DFT results

r²SCAN+rVV10 gives a ferroelectric o-phase (Pca21) Hf₀.₅Zr₀.₅O₂ (001) layer between two grounded Mo (110) contacts (8 cation planes thick, ordered alloy, bcc Mo strained to fit the film, abrupt single-domain model, polarization counted from cubic fluorite, with Ti in place of all the outermost cations at its top interface, polarized toward the top interface, at the interface that the polarization points toward) (remark: not checked against measurements; the film reconstructed here) an areal density of contacts from the film's O to the electrode's Mo of 12.6 per nm², a shortest length of contacts from the film's O to the electrode's Mo of 2.08 Å, a mean length of contacts from the film's O to the electrode's Mo of 2.15 Å, an areal density of contacts from the film's Ti to the electrode's Mo of 27.8 per nm², a shortest length of contacts from the film's Ti to the electrode's Mo of 2.63 Å and a mean length of contacts from the film's Ti to the electrode's Mo of 3.12 Å.